Calculated properties

Ni2AgAl3 (P3m1), neutral Ni vacancy (6-fold site), 24-atom supercell; optB86b-vdW; average DOS within approximately ±0.4 eV of the Fermi level 0.502 states/eV per atom
Sr2Pd (I4/mmm), Au-for-Pd substitution, 1 of 9 replaced; r2SCAN+SOC; average DOS within approximately ±0.4 eV of the Fermi level 0.618 states/eV per atom
Sr3Pd7In2 (C2/m), neutral In vacancy, 36-atom supercell; HISS; average DOS within approximately ±0.4 eV of the Fermi level 0.304 states/eV per atom
PtNi2Al3 (P4/mmm), Ga-for-Al substitution (14-fold site), 1 of 12 replaced; r2SCAN+SOC; average DOS within approximately ±0.4 eV of the Fermi level 0.394 states/eV per atom
Hf3Zr2TiN6 (P-3m1), S-for-N substitution (site 2 of 3), 1 of 24 replaced; r2SCAN meta-GGA; average DOS within approximately ±0.4 eV of the Fermi level 0.312 states/eV per atom
LuAu3 (Pmmn); DFT (PBEsol); average DOS within approximately ±0.4 eV of the Fermi level 0.349 states/eV per atom; isotropic shear modulus μ (Hill approximation) 39.79 GPa; polycrystalline Young's modulus (Hill) 108.7 GPa; VRH Poisson's ratio 0.366; polycrystalline longitudinal sound velocity 3.309 km s⁻¹; isotropic aggregate VS 1.521 km s⁻¹
Ca2Rh3As (R-3m); optB88-vdW; average DOS within approximately ±0.4 eV of the Fermi level 0.553 states/eV per atom
MgHf2In3 (P4/mmm), Hg substituting for In (next to 4 Hf, 4 In and 4 Mg), 3.7% Hg; DFT (PBEsol); average DOS within approximately ±0.4 eV of the Fermi level 0.543 states/eV per atom
Ti2Ag (I4/mmm), Rh-for-Ag substitution, 1 of 9 replaced; DFT (PBEsol); average DOS within approximately ±0.4 eV of the Fermi level 0.731 states/eV per atom
FeMn2S4 (Cm), neutral S vacancy (site 3 of 3), 28-atom supercell; DFT (PBEsol); average DOS within approximately ±0.4 eV of the Fermi level 0.748 states/eV per atom; spin polarization around the Fermi energy 8.81 %; total magnetization of the cell 4.168 Bohr magnetons; largest local spin magnetic moment μ_spin 3.797 Bohr magnetons
Sc3RuGa3Ge2 (P31m), W substituting for Sc, 1 in 9; OFR2; average DOS within approximately ±0.4 eV of the Fermi level 0.330 states/eV per atom
Mg2Pd3Sn2 (R3m), Li-for-Pd substitution (site 2 of 3), 1 of 12 replaced; SCAN; average DOS within approximately ±0.4 eV of the Fermi level 0.364 states/eV per atom
PtPd3Bi8 (R-3), neutral Bi-on-Pd antisite, 24-atom supercell; HISS; average DOS within approximately ±0.4 eV of the Fermi level 0.399 states/eV per atom
Ru3Pt2 (I4/mmm), neutral Pt vacancy, 25-atom supercell; SCAN; average DOS within approximately ±0.4 eV of the Fermi level 1.014 states/eV per atom
Ag9ZnAl2 (P4/mmm), Pd-for-Ag substitution (site 3 of 4), 1 of 18 replaced; HSE06 hybrid DFT; average DOS within approximately ±0.4 eV of the Fermi level 0.266 states/eV per atom
Mn3Al2B2 (Cmmm), neutral Al-on-Mn antisite (6-fold site), 35-atom cell; r2SCAN meta-GGA (remark: doubtful); average DOS within approximately ±0.4 eV of the Fermi level 0.430 states/eV per atom; spin polarization around the Fermi energy -5.04 %; total magnetization of the cell 15.37 Bohr magnetons; largest local spin magnetic moment μ_spin 2.936 Bohr magnetons
W3ReS7Se (P3m1), F-for-S substitution (site 7 of 7), 1 of 21 replaced; r2SCAN+D3(BJ); average DOS within approximately ±0.4 eV of the Fermi level 0.298 states/eV per atom
Ti2PtPd (Cmmm); DFT (PBEsol); average DOS within approximately ±0.4 eV of the Fermi level 1.062 states/eV per atom
Sr2PtNi3Ge4 (C222), Cu-for-Ni substitution (4-fold site), 1 of 9 replaced; r2SCAN meta-GGA; average DOS within approximately ±0.4 eV of the Fermi level 0.518 states/eV per atom
ZrNbGa (P4/nmm), neutral Nb vacancy, 24-atom supercell; DFT-LDA; average DOS within approximately ±0.4 eV of the Fermi level 0.865 states/eV per atom
MgHf5Ir6 (C2/m), Pt-for-Ir substitution (next to 6 Hf, 4 Ir and 2 Mg), 1 of 12 replaced; SCAN+rVV10; average DOS within approximately ±0.4 eV of the Fermi level 0.480 states/eV per atom
CePdSb2 (P4/nmm); DFT-LDA; average DOS within approximately ±0.4 eV of the Fermi level 2.404 states/eV per atom
BaAu3Ga2 (P6/mmm), Hg substituting for Au, 1 in 18; TM; average DOS within approximately ±0.4 eV of the Fermi level 0.441 states/eV per atom
SrAu4As2 (P42/mnm), neutral As vacancy, 28-atom supercell; DFT (PBEsol); average DOS within approximately ±0.4 eV of the Fermi level 0.342 states/eV per atom
CuAl5 (P-3m1), neutral interstitial O, 24-atom supercell; DFT (PBEsol); average DOS within approximately ±0.4 eV of the Fermi level 0.342 states/eV per atom
Sc2Mn3Fe (P63/mmc); AM05; average DOS within approximately ±0.4 eV of the Fermi level 1.202 states/eV per atom; spin polarization around the Fermi energy 3.52 %; largest local spin magnetic moment μ_spin 1.228 Bohr magnetons
W2Mo2GeSi7 (P4mm), neutral Mo vacancy (next to 10 Si), 48-atom cell; HSE06 hybrid DFT; average DOS within approximately ±0.4 eV of the Fermi level 0.095 states/eV per atom
Co5NiAl6 (P2/m); r2SCAN meta-GGA; average DOS within approximately ±0.4 eV of the Fermi level 0.507 states/eV per atom
PtAuAg2 (Pmm2); HSE06 hybrid DFT; average DOS within approximately ±0.4 eV of the Fermi level 0.265 states/eV per atom
AgCu2GaS4 (Pmn21); DFT (PBEsol); average DOS within approximately ±0.4 eV of the Fermi level 0.631 states/eV per atom
Ca2Pd3Bi (R-3m), Sr-for-Ca substitution, 12.5% Sr doping; MS-B86bl; average DOS within approximately ±0.4 eV of the Fermi level 0.452 states/eV per atom
TaMo3C2N2 (P-6m2), B-for-C substitution, 1 of 8 replaced; DFT (PBEsol); average DOS within approximately ±0.4 eV of the Fermi level 0.272 states/eV per atom